Formula; Symmetry; Method; Result
Ac₂GeBr₂; No. 164; r²SCAN+rVV10; "exfoliation energy 12.7 meV/Å²; exfoliation energy 47 meV/atom; layer ionisation energy 4.71 eV; layer electron affinity 3.93 eV"
GeSb2Te4; R3m; r²SCAN+rVV10; "exfoliation energy 19.6 meV/Å²; exfoliation energy 43 meV/atom; exfoliation energy from a better stacking 21.0 meV/Å²; layer step in vacuum level 0.54 eV"
Ni₂AsS₂; No. 194; r²SCAN+rVV10; "exfoliation energy 33.0 meV/Å²; exfoliation energy 70 meV/atom; layer states at Fermi level 0.37 per eV per atom; layer work function 6.00 eV; layer thickness between outermost nuclei 4.60 Å"
InGe₆Te₈; No. 148; r²SCAN+rVV10; "exfoliation energy 21.0 meV/Å²; exfoliation energy 115 meV/atom; layer states at Fermi level 0.83 per eV per atom; layer work function 5.16 eV; layer thickness between outermost nuclei 3.41 Å"
Ta2Se; P4/nmm; r²SCAN+rVV10; "exfoliation energy 33.8 meV/Å²; exfoliation energy 64 meV/atom; layer states at Fermi level 0.75 per eV per atom; layer work function 3.73 eV; layer thickness between outermost nuclei 7.21 Å"
AlSiS3; P-31m; r²SCAN+rVV10; "exfoliation energy 15.6 meV/Å²; exfoliation energy 48 meV/atom; exfoliation energy from a better stacking 18.1 meV/Å²; layer ionisation energy 6.38 eV"
Y₃ScC₂; No. 12; r²SCAN+rVV10; "exfoliation energy 116.6 meV/Å²; exfoliation energy 422 meV/atom; layer states at Fermi level 0.46 per eV per atom; layer work function 3.77 eV; layer net moment 1.7 μB per formula unit"
AgGaP2S6; C2; r²SCAN+rVV10; "exfoliation energy 16.8 meV/Å²; exfoliation energy 53 meV/atom; layer ionisation energy 6.04 eV; layer electron affinity 4.32 eV"
GaAsS4; P21/c; r²SCAN+rVV10; "exfoliation energy 15.1 meV/Å²; exfoliation energy 60 meV/atom; layer ionisation energy 6.39 eV; layer electron affinity 4.23 eV; layer thickness between outermost nuclei 3.54 Å"
Bi₂Te₃; No. 160; r²SCAN+rVV10; "exfoliation energy 18.6 meV/Å²; exfoliation energy 61 meV/atom; layer ionisation energy 5.56 eV"
Mg₂VBr₆; No. 162; r²SCAN+U+rVV10; "exfoliation energy 12.2 meV/Å²; exfoliation energy 51 meV/atom; layer ionisation energy 6.15 eV; layer electron affinity 2.69 eV"
NbS₂; No. 194; r²SCAN+rVV10; "exfoliation energy 22.7 meV/Å²; exfoliation energy 73 meV/atom; layer ionisation energy 6.33 eV; layer electron affinity 6.05 eV"
V₂CSe₂; No. 164; r²SCAN+rVV10; "exfoliation energy 25.8 meV/Å²; exfoliation energy 43 meV/atom; layer states at Fermi level 0.20 per eV per atom; layer band overlap 0.34 eV; layer work function 5.14 eV"
Sr₃Fe₂O₅Br₂; No. 139; r²SCAN+U+rVV10; "exfoliation energy 20.1 meV/Å²; exfoliation energy 26 meV/atom; layer ionisation energy 6.43 eV; layer electron affinity 3.79 eV"
Pd₂Te₃; No. 166; r²SCAN+rVV10; "exfoliation energy 58.0 meV/Å²; exfoliation energy 160 meV/atom; layer states at Fermi level 0.72 per eV per atom; layer work function 5.14 eV; layer thickness between outermost nuclei 6.54 Å"
RhSeBr; No. 12; r²SCAN+rVV10; "exfoliation energy 18.1 meV/Å²; exfoliation energy 70 meV/atom; layer ionisation energy 5.87 eV; layer electron affinity 4.49 eV; layer thickness between outermost nuclei 2.99 Å"
CdClF; No. 166; r²SCAN+rVV10; "exfoliation energy 12.8 meV/Å²; exfoliation energy 27 meV/atom; exfoliation energy from a better stacking 13.2 meV/Å²; layer ionisation energy 8.51 eV; layer electron affinity 4.59 eV"
TaNb₃S₈; No. 166; r²SCAN+rVV10; "exfoliation energy 21.9 meV/Å²; exfoliation energy 72 meV/atom; exfoliation energy from a better stacking 24.0 meV/Å²; layer states at Fermi level 0.60 per eV per atom; layer work function 5.38 eV"
YPuBr₆; No. 5; r²SCAN+rVV10; "exfoliation energy 10.0 meV/Å²; exfoliation energy 56 meV/atom; layer ionisation energy 6.08 eV"
NbS₂I₂; No. 12; r²SCAN+rVV10; "exfoliation energy 13.4 meV/Å²; exfoliation energy 56 meV/atom; layer ionisation energy 5.75 eV"
EuYbH₂I₂; No. 99; r²SCAN+rVV10; "exfoliation energy 16.8 meV/Å²; exfoliation energy 46 meV/atom; layer step in vacuum level 0.02 eV"
TaV₂Se₆; No. 12; r²SCAN+rVV10; "exfoliation energy 20.5 meV/Å²; exfoliation energy 72 meV/atom; exfoliation energy from a better stacking 22.4 meV/Å²; layer states at Fermi level 0.18 per eV per atom; layer band overlap 0.33 eV"
MgGeI₄; No. 12; r²SCAN+rVV10; "exfoliation energy 12.5 meV/Å²; exfoliation energy 64 meV/atom; layer ionisation energy 6.04 eV"
MnSb2F12; P-1; r²SCAN+U+rVV10; "exfoliation energy 14.3 meV/Å²; exfoliation energy 21 meV/atom; layer ionisation energy 9.30 eV"
PtSeO₃; No. 12; r²SCAN+rVV10; "exfoliation energy 26.1 meV/Å²; exfoliation energy 62 meV/atom; layer ionisation energy 4.01 eV; layer electron affinity 3.55 eV"
C₁₄H₁₀CdO₆; No. 13; r²SCAN+rVV10; "exfoliation energy 27.8 meV/Å²; exfoliation energy 43 meV/atom; exfoliation energy without relaxing the layer 34.2 meV/Å²; layer ionisation energy 5.34 eV"
CuB₂C₈N₈; No. 12; r²SCAN+rVV10; "exfoliation energy 25.7 meV/Å²; exfoliation energy 64 meV/atom; layer ionisation energy 8.96 eV; layer electron affinity 7.37 eV"
C₆H₆CoNO₃P; No. 2; r²SCAN+rVV10; "exfoliation energy 18.2 meV/Å²; exfoliation energy 21 meV/atom; layer ionisation energy 4.19 eV; layer electron affinity 2.32 eV"
UHf₂S₆; No. 12; r²SCAN+rVV10; "exfoliation energy 16.0 meV/Å²; exfoliation energy 65 meV/atom; exfoliation energy from a better stacking 17.0 meV/Å²; layer states at Fermi level 0.28 per eV per atom; layer band overlap 0.50 eV"
MnIn₂Se₂S₂; No. 160; r²SCAN+rVV10; "exfoliation energy 30.9 meV/Å²; exfoliation energy 62 meV/atom; layer states at Fermi level 0.15 per eV per atom; layer band overlap 0.32 eV; layer step in vacuum level 1.94 eV"
Pb₂MnI₆; No. 162; r²SCAN+U+rVV10; "exfoliation energy 11.1 meV/Å²; exfoliation energy 64 meV/atom; exfoliation energy from a better stacking 11.5 meV/Å²"
Ta₂CS₂; No. 166; r²SCAN+rVV10; "exfoliation energy 25.0 meV/Å²; exfoliation energy 47 meV/atom; exfoliation energy from a better stacking 25.2 meV/Å²; layer states at Fermi level 0.26 per eV per atom; layer work function 5.58 eV"